Calculated properties

Crystal & Case & Functional & Remark & Result \\
\hline
reaction Mo((CH3)3CNH)(NH)* → Mo((CH3)3CN)(NH)* + H* on Mo/N-terminated β-Mo2N(001) & - & harmonic transition-state theory on optB88-vdW//rev-vdW-DF2 & the same calculation in rev-vdW-DF2 missed its lab check on barriers; the barrier may be too low, as DFT didn't follow the whole path & log10 k_fwd (s⁻¹) at 200 °C 6.2; log10 k_fwd (s⁻¹) at 300 °C 7.4; log10 k_fwd (s⁻¹) at 400 °C 8.3 \\
aqueous cleavage of the Ge-O bond of Ge(OH)3-OSiH3 (a cluster model of SiGe's oxide) by NH2OH (by its O) & microsolvated by 3 extra waters, 1 mol/L etchant, associative route & ωB97M-V/C-PCM//B3LYP-D4 & this method missed its lab check & ΔG of the reactant complex vs. separated reactants (25 °C) 25.2 kJ mol⁻¹; Gibbs energy of activation Δ‡G for TS1 measured from the isolated reactants (formation of the Ge-O bond, 25 °C) 39.1 kJ mol⁻¹; Gibbs free energy change for forming the intermediate adduct from the separated reactants at 25 °C 9.8 kJ mol⁻¹; ΔG‡ of the second TS (Ge–O scission with H transfer, 25 °C) measured from the separated reactants 67.2 kJ mol⁻¹; Gibbs free energy of the product complex relative to the separated reactants at 25 °C 30.9 kJ mol⁻¹ \\
anatase (titania) & Fe_Ti center, charge +2, spin 2, about Cs symmetry, nucleus: O with 1 Fe at 1.83 Å and 2 Ti at 2.04 to 2.06 Å, 1.83 Å from the atom with the most spin, mean of 2 alike & r2SCAN on HSE06 geometries & a lower, rearranged state exists & ¹⁷O nuclear quadrupole coupling e²Qq/h -4.78 MHz; spin density integrated over the atom's Voronoi cell 0.187 electrons \\
(0001) surface of β-Si3N4 covered with NH2 (6.0 nm⁻²) and NH (6.0 nm⁻²) & reaction N-H* + SiH2(NHtBu)2 → N-SiH(NHtBu)2* + H2 (first ligand exchange), lateral cell size 1.50 nm² & RPBE//r2SCAN+rVV10 & not checked against measurements & reactant Ead (negative for exothermic adsorption) 0.36 eV; ΔE_rxn (separated reactants → separated products) 0.28 eV; relative energy of the adsorbed product state before desorption (separated reactants = 0) 0.31 eV; E_des of the gas-phase product -0.03 eV \\
fluorinated m-HfO2(-111) at a coverage of 18.3 F atoms nm⁻² & O atom (bonded to H and C; donating an H bond to F) of intact adsorbed acetylacetone (enol), areal coverage of 0.76 per square nanometer & r2SCAN+rVV10 & the surface is metastable, as it has a lower form; a bond of the surface opens & bonded O–H distance 0.99 Å; bonded O–C distance 1.30 Å; H···A contact length of the donated hydrogen bond (A = F) 1.75 Å; perpendicular height above the outermost heavy atom of the adsorbate-free substrate 1.3 Å \\
gaseous Ru(NMe2)2 & name: bis(dimethylamido)ruthenium & ωB97X-D3(BJ) & - & zero-point vibrational energy (ZPVE) 4.466 eV \\
V_O filled by two H in amorphous In-Zn-O, In:Zn = 2:1 & - & HISS & a learned potential made the glass; not checked against measurements; in r2SCAN it would probably ionise first at some sites & standard deviation over sites of the lowest single-hop migration barrier for H moving between metal atoms, charge state 0 0.50 eV \\
phosphosilicate glass with one P to eight Si (modelled as Si32P4O74) & one CO2 molecule, at one cell's lowest site, centred 2.64 Å from the nearest atom of the undisturbed glass, closest contact C to O 2.68 Å & r2SCAN+rVV10 & not checked against measurements; the glass is a bond-switching model & solution energy E_sol (gas-phase reference, negative = bound) -0.55 eV; ΔZPE of dissolution 0.04 eV \\
a-SiO2 (4.1 OH/nm²) & gain peak (mostly the bend of OH bonded to Si) in the infrared difference spectrum (after less before, reacting groups only, field normal to the surface, 20 cm-1 line width) of the step O-H* + Hf(NEtMe)4 → O-Hf(NEtMe)3* + HNEtMe, A_cell = 1.5 nm² & r2SCAN+rVV10 & such values missed their lab check in r2SCAN+rVV10; one small patch, and a learned potential made the glass; the product may have lower forms & harmonic frequency 1251 cm-1 \\
clean (100) surface of TiN & MoO2Br2 adsorbed on a full inhibitor layer of aniline (bound by aniline → C6H6N* + ½ H2; 4.5 per nm²), less one molecule per cell,, 1.78 nm² supercell, gas pressure 10 Pa & transition-state theory on optB88-vdW//r2SCAN+rVV10 & not checked against measurements; with estimated vibrations & log10 θeq of the intact molecule at 400 °C, neglecting reactions 0.0 \\
gas-phase abstraction Ir(EtCp)(cod) + CH3 → Ir(cyclo[CH2CH2CHCHCH2CHCHCH])(EtCp) + CH4 & cod: 1,5-cyclooctadiene & r2SCAN-D4//ωB97X-D3(BJ) & the same calculation in ωB97M-V missed its lab check on transition metals' reaction enthalpies & ΔH of reaction at 298 K -60.1 kJ mol⁻¹ \\
Si–N bond cleavage in SiH2(NH2)–NHSiH3 (cluster model of H-rich nitride or polysilazane) by HF in aqueous solution & microsolvated by 3 extra waters, 1 mol/L etchant, associative route & ωB97M-V/SMD//B3LYP-D4 & this method missed its lab check & ΔE_elec of the reactant complex vs. separated reactants -49.9 kJ mol⁻¹; electronic energy change from the separated reactants to the first transition state (forming the Si-F bond) -45.6 kJ mol⁻¹; electronic energy of INT1 (adduct) relative to the isolated reactants -111.7 kJ mol⁻¹; electronic energy of the second transition state relative to the separated reactants (Si-O forms and 2 H transfers) -40.6 kJ/mol; relative electronic energy of the second intermediate (adduct, separated reactants set to zero) -118.0 kJ mol⁻¹; ΔEel of the Si–N bond-breaking transition state TS3 vs. separated reactants -109.2 kJ mol⁻¹ \\